1. ZrTi3N4 [Cmmm]: r2SCAN calculated bandgap energy 0.00 eV
2. monoclinic Al2Mn3Si [C2/m], nonmagnetic calculation: r2SCAN D_calc 5.82 g/cm³, cohesive energy per atom 3.56 eV atom⁻¹, electronic DOS g(E_F) 0.679 per eV per atom
3. triclinic Zr3DyN2 [P-1]: r2SCAN D_calc 7.52 g/cm³, energy above the lowest-energy combination of other phases 46 meV per atom, electronic DOS g(E_F) 0.53 per eV per atom
4. CsNaPdTe2 [Cmc21]: r²SCAN+rVV10 calculated bandgap energy 0.97 eV
5. orthorhombic CoO2H [Pbcn]: r²SCAN+rVV10, from the elastic constants longitudinal elastic wave velocity of the polycrystalline aggregate 9.29 km/s, polycrystalline shear wave velocity v_s 5.41 km/s, θ_D from the elastic constants C_ij 945 K
6. tetragonal Sn2S14P4 [I4/mmm]: r²SCAN+rVV10 average volume per atom 32.4 Å³ per atom
7. RuTaO5 [P21/c]: r2SCAN average volume per atom 11.3 Å³ per atom
8. tetragonal Al8Fe2Mg3Cu4Te20 [I-42m]: r2SCAN enthalpy of formation -0.49 eV atom⁻¹
9. tetragonal AlLi5Se4 [P-42m]: r2SCAN enthalpy of formation -1.27 eV atom⁻¹
10. (100) tetragonal SnMnO4 surface [I4_1md]: r²SCAN+U IP 7.22 eV
11. hexagonal AlSmSF4 [P6_3/mmc]: r²SCAN+rVV10 average volume per atom 13.6 Å³ per atom
12. SrScZrAs3 [P21/m]: SCAN average volume per atom 23.4 Å³ per atom
13. monoclinic AlGa3O3 [C2/m]: r2SCAN D_calc 5.40 g/cm³, energy above the lowest-energy combination of other phases 60 meV per atom, cohesive energy per atom 4.83 eV atom⁻¹, electronic DOS g(E_F) 0.10 per eV per atom
14. trigonal WSb2Se5 [P312]: r²SCAN+rVV10 enthalpy of formation -0.36 eV atom⁻¹
15. monoclinic Re2FeMn2F15 [Cc]: r²SCAN+U calculated bandgap energy 1.47 eV
16. cubic BaO [I-43d]: r2SCAN enthalpy of formation -2.56 eV atom⁻¹; vs experimental value: BaO (cubic, Fm-3m): formation enthalpy = -558.1 kJ/mol (293 K)
17. FeGeS2 [P-1]: r²SCAN+rVV10 average volume per atom 16.0 Å³ per atom
18. monoclinic MnCoBO5 [P2_1/c]: r²SCAN+U magnetic moment per atom 0.00 μB per atom
19. monoclinic CoSrSb2S5 [P2_1/c]: r2SCAN average volume per atom 24.8 Å³ per atom
20. orthorhombic N2S3Cl [Pbca]: HSE06+D3 enthalpy of formation 0.33 eV atom⁻¹
21. tetragonal Ag4TlK3F16 [P422]: r2SCAN calculated bandgap energy 0.00 eV
22. hexagonal TiGaN2 [P6_3/mmc]: r2SCAN enthalpy of formation -1.07 eV atom⁻¹
23. tetragonal CuBaO2 [P4_2/mmc]: r²SCAN+U calculated lowest direct bandgap 0.96 eV
24. triclinic WPtCl6 [P-1]: r²SCAN+rVV10 D_calc 5.04 g/cm³, energy above the lowest-energy combination of other phases 102 meV per atom, cohesive energy per atom 3.68 eV atom⁻¹